InP (indium(III) phosphide), Si dopant on a P site, charge 0, spin 1/2, about Cs symmetry, nucleus: Si with 4 In at 2.55 to 2.65 Å, part of the defect and with the most spin
functional: DFT-HSE06
remark: sensitive to the k-mesh
net spin on the atom (in its Voronoi cell): 0.280 electrons
net s spin on the atom (in its PAW sphere): 0.003 electrons
net p spin on the atom (in its PAW sphere): 0.104 electrons
net d spin on the atom (in its PAW sphere): 0.002 electrons

Si (silicon), Au substitutional next to a Bi substitutional, charge -1, spin 1/2, about C1 symmetry, nucleus: Si with 3 Si at 2.32 Å and 1 Au at 2.35 Å, 4.13 Å from the atom with the most spin
functional: PBEsol on HSE06 geometries
net spin on the atom (in its Voronoi cell): 0.019 electrons

GaN (gallium(III) nitride), Cd dopant on a Ga site next to a Cd dopant on a Ga site, charge +1, spin 3/2, about C1 symmetry, nucleus: Cd with 4 N at 2.11 to 2.19 Å, part of the defect, 2.14 Å from the atom with the most spin
functional: r2SCAN on HSE06 geometries
net spin on the atom (in its Voronoi cell): 0.061 electrons

β-Si3N4 (P63/m), Ge on Si's site next to Si on N's site, charge +2, spin 1/2, on the N site with 3 Si at a mean 1.74 Å, about Cs symmetry, nucleus: Si with 4 N at 1.73 to 1.74 Å, 4.81 Å from the atom with the most spin, mean of 2 alike
functional: DFT-HSE06
net spin on the atom (in its Voronoi cell): 0.008 electrons
net s spin on the atom (in its PAW sphere): 0.002 electrons
net p spin on the atom (in its PAW sphere): 0.003 electrons
net d spin on the atom (in its PAW sphere): 0.001 electrons

cubic Y2O3 (Ia-3), Al on Y's site next to interstitial H, charge +2, spin 1/2, on the Y site with 6 O at a mean 2.28 Å, about C1 symmetry, nucleus: Y with 6 O at 2.19 to 2.41 Å, 2.32 Å from the atom with the most spin
functional: r2SCAN on HSE06 geometries
net spin on the atom (in its Voronoi cell): -0.006 electrons

cassiterite (stannic oxide), Al dopant on a Sn site next to an Al dopant on a Sn site, charge 0, spin 1, about C1 symmetry, nucleus: Sn with 6 O at 2.06 to 2.10 Å, 3.54 Å from the atom with the most spin
functional: r2SCAN on HSE06 geometries
net spin on the atom (in its Voronoi cell): -0.001 electrons

A-type lanthana, Ge dopant on a La site next to a N dopant on an O site, charge +3, spin 1/2, on the O site with 4 La at a mean 2.39 Å, about C1 symmetry, nucleus: La with 7 O at 2.39 to 2.75 Å, 5.37 Å from the atom with the most spin
functional: PBEsol on HSE06 geometries
net spin on the atom (in its Voronoi cell): 0.003 electrons

HfO2 (hafnia) (#29), La dopant on a Hf site next to a Ta dopant on a Hf site, charge -3, spin 1/2, about C1 symmetry, nucleus: Ta with 6 O at 2.00 to 2.39 Å and 1 Hf at 2.93 Å, part of the defect and with the most spin
functional: DFT-HSE06
remark: the electron may be partly the host's own
net spin on the atom (in its Voronoi cell): 0.568 electrons
net s spin on the atom (in its PAW sphere): 0.093 electrons
net p spin on the atom (in its PAW sphere): 0.001 electrons
net d spin on the atom (in its PAW sphere): 0.517 electrons
net f spin on the atom (in its PAW sphere): 0.001 electrons

anatase titania, Co dopant on a Ti site, charge -1, spin 2, about Cs symmetry, nucleus: Co with 6 O at 1.88 to 2.09 Å, part of the defect and with the most spin
functional: PBEsol on HSE06 geometries
net spin on the atom (in its Voronoi cell): 2.900 electrons

m-zirconium dioxide, Ti dopant on a Zr site next to the O self-interstitial, charge -1, spin 1/2, about C1 symmetry, nucleus: Ti with 7 O at 1.84 to 2.61 Å, part of the defect, 3.64 Å from the atom with the most spin
functional: PBEsol on HSE06 geometries
remark: this charge is never the stable one
net spin on the atom (in its Voronoi cell): -0.001 electrons

quartz (silicon dioxide) (#154), Hf dopant on a Si site next to a Mg dopant on a Si site, charge -1, spin 1/2, about C1 symmetry, nucleus: Hf with 5 O at 1.92 to 2.39 Å, part of the defect, 2.01 Å from the atom with the most spin
functional: DD-PBE0 on HSE06 geometries
remark: HSE06, which gave the structure, may spread the hole too far
net spin on the atom (in its Voronoi cell): -0.003 electrons

4H-silicon carbide, O dopant on a C site next to a Ti dopant on a Si site, 4H polytype, charge -1, spin 1/2, on the hexagonal site of C and the quasi-cubic site of Si, about Cs symmetry, nucleus: Ti with 1 O at 2.04 Å, 3 C at 2.07 to 2.30 Å and 1 Si at 2.61 Å, part of the defect and with the most spin
functional: DFT-HSE06
net spin on the atom (in its Voronoi cell): 0.844 electrons
net s spin on the atom (in its PAW sphere): 0.008 electrons
net p spin on the atom (in its PAW sphere): 0.006 electrons
net d spin on the atom (in its PAW sphere): 0.757 electrons